Computed values

Calculations on the aqueous half-reaction [WO(OH)(H2O)4]²⁺ + e⁻ ⇌ [W(OH)3(H2O)3]⁺ with LC-ωPBE-D3(BJ)/SMD//B3LYP-D4 with no outer waters and a literature proton hydration energy (remark: the same calculation in ωB97M-V/SMD missed its lab check; the method's mean absolute error on like measurements is 0.44 V) yield a standard potential E° vs. SHE of -0.22 V.
Calculations on the aqueous half-reaction [Sn(OH)(H2O)5]³⁺ + 2 e⁻ ⇌ [Sn(OH)(H2O)3]⁺ + 2 H2O with r²SCAN-D4/SMD//B3LYP-D4 with 12 explicit outer waters (remark: the method's mean absolute error on like measurements is 0.30 V) yield a standard potential E° vs. SHE of 0.16 V.